Computed values

Formula  Space group  System  Method  Result
Cu (copper)  Fm-3m, No. 225  Ta-Cl pair (Ta on Cu's site and Cl on Cu's site), 108-site supercell, 2.48 Å apart, on lattice sites 2.53 Å apart, sharing 4 host neighbours  r2SCAN  change in relaxation volume upon pair formation -0.3 Å3; maximum host-atom displacement 0.19 Å; Ta Bader charge 1.21 e; nearest Ta–Cu separation 2.58 Å; displacement of Ta from the ideal lattice site 0.05 Å; Cl Bader charge -0.65 e
Al  Fm-3m  Cu-Ti pair (Cu on Al's site and Ti on Al's site), 108-site supercell, 2.91 Å apart, on lattice sites 2.82 Å apart, sharing 4 host neighbours  r2SCAN  change in relaxation volume upon pair formation 0.5 Å3; maximum host-atom displacement 0.06 Å; Cu Bader charge -0.89 e; nearest Cu–Al separation 2.71 Å; displacement of Cu from the ideal lattice site 0.07 Å; Ti Bader charge 0.92 e
Ir (iridium)  Fm-3m, No. 225  O-O pair (O off-centre on a vacant Ir site), 108-site supercell, 5.82 Å apart, on lattice sites 4.72 Å apart, sharing no host neighbours, each O beside 3 Ir  r2SCAN  change in relaxation volume upon pair formation 0.3 Å3; maximum host-atom displacement 0.13 Å; O QTAIM charge (lower of 2 unique values) -0.80 e; q_Bader(O), higher of 2 distinct values -0.79 e; nearest O–Ir separation 2.00 Å; off-centre shift Δr of O (min. of 2 unique values) 1.12 Å
Mo (molybdenum)  Im-3m, No. 229  Al-C pair (Al on Mo's site and interstitial C), 108-site supercell, 2.22 Å apart, sharing 4 host neighbours, C beside 5 Mo  r2SCAN  change in relaxation volume upon pair formation 0.3 Å3; maximum host-atom displacement 0.36 Å; Al Bader charge 1.25 e; nearest Al–Mo separation 2.77 Å; displacement of Al from the ideal lattice site 0.03 Å; C Bader charge -1.66 e
CuAl₂ (copper dialuminide)  I4/mcm, No. 140  Mo-O pair (Mo on Al's site and interstitial O), θ phase structure, 96-site supercell, 2.24 Å apart, sharing no host neighbours, O beside 3 Al  r2SCAN  change in relaxation volume upon pair formation 2.6 Å3; maximum host-atom displacement 0.22 Å; Mo Bader charge -0.30 e; nearest Mo–Cu separation 2.60 Å; displacement of Mo from the ideal lattice site 0.31 Å; O Bader charge -1.72 e